DFT results

triclinic GaB$_4$As$_3$PSb (#1), (100) biaxial strain, ε$_∥$ = +2%, ε$_⊥$ = 0 / GGA-PBEsol / calculated band gap 0.77 eV
C6H12N2O8 (P-1), at 4 GPa / r2SCAN+D3(BJ)-ATM (remark: doubtful) / conduction-band effective mass 4.21 mₑ
HfZrTiSiSe8 (I-4) / AM05 / cell volume per atom 22.1 Å^3/atom
Nb8Co3Cu (C222) / GGA-PBEsol / DOS within ~0.4 eV of E$_F$ 1.038 states/eV per atom
Ba2PbMnO6 (P-3m1), spins up-up-down / optPBE-vdW (remark: doubtful) / ΔE vs. the calculation with initially parallel spins -29.26 meV per Mn atom
Te2Se (R3m), -1.2% biaxial strain in the (0001) plane / HSE06+D3 / calculated band gap 0.89 eV
cubic WPd$_3$ (#223) / r²SCAN / ν$_{VRH}$ 0.368 / longitudinal sound speed in the polycrystalline material 4.921 km s⁻¹ / polycrystalline transverse sound velocity 2.250 km s⁻¹ / Θ$_D$ (elastic) 305.5 K
tetragonal MgCdS$_2$ (#115), lattice parameters set to MgCdSe$_2$ values / SevenNet-0 (machine-learned potential) / bulk elastic modulus 27 GPa
monoclinic CoPtAl$_2$ (#4) / SevenNet-l3i5 (machine-learned potential) / cell volume per atom 13.4 Å^3/atom
hexagonal Nb$_2$Co$_3$Ge (#194) / HISS / DOS within ~0.4 eV of E$_F$ 0.600 states/eV per atom
monoclinic Sr$_2$SiTeSe$_3$ (#11) / PET-MAD-S 1.6 (machine-learned potential) / lowest Γ-point phonon frequency excluding acoustic modes (imaginary reported as negative) -35.74 cm-1
MgCd2Hg2Te5 (Imm2), +4.5% biaxial strain in the (001) plane / GGA-PBEsol / cell volume per atom 34.9 Å^3/atom
Y3Fe2B2N3 (I4/mmm), no spin / r²SCAN / cell volume per atom 12.0 Å^3/atom
tetragonal Hg$_3$SeTe$_2$ (#119), at p = 4 GPa / PET-OMat-S (machine-learned potential) (remark: without LO-TO splitting) / highest optical phonon frequency at Γ 158 cm-1
monoclinic InSnS$_3$ (#12) / r2SCAN+D3(BJ) / conduction-band effective mass 0.30 mₑ
orthorhombic TiCoRhSi (#65), under biaxial strain of +1% in the (001) plane / r²SCAN / DOS within ~0.4 eV of E$_F$ 0.589 states/eV per atom / E$_{strained}$ − E$_{unstrained}$ 3.320 meV per atom / average of the two in-plane principal stresses (tension taken as positive) 4.481 GPa
trigonal Pb$_4$TaNbO$_9$ (#158) / MACE-MPA-0 (machine-learned potential) / lowest Γ-point phonon frequency excluding acoustic modes (imaginary reported as negative) -52.73 cm-1
orthorhombic Sn$_2$Pb$_2$SeTe$_3$ (#65) / GGA-PBEsol / cell volume per atom 31.1 Å^3/atom
orthorhombic FeCo$_5$ (#65) / PBEsol+DMFT / maximum PM-phase persistent d-shell moment 2.011 μ_B / maximum equal-time d-shell moment 2.490 μ_B
tetragonal Rb$_2$SCl$_4$Br$_2$ (#139) / r²SCAN / cell volume per atom 28.9 Å^3/atom
Cu2SnSb (P-6m2), on the lattice of Ni2SnSb / OFR2 (remark: doubtful) / Fermi-surface average of v$_F$ 9.039 10⁵ m/s
SnS2 (R-3m) / r2SCAN+D3(BJ) / conduction-band effective mass 0.50 mₑ
tetragonal HfZrPt$_2$Pd$_4$ (#123), under biaxial strain of +1.6% in the (110) plane / GGA-PBEsol / E$_{strained}$ − E$_{unstrained}$ 7.352 meV per atom / average of the two in-plane principal stresses (tension taken as positive) 4.549 GPa
tetragonal TiPtGe (#129), under biaxial strain of +2.25% in the (001) plane / HSE / calculated band gap 0.00 eV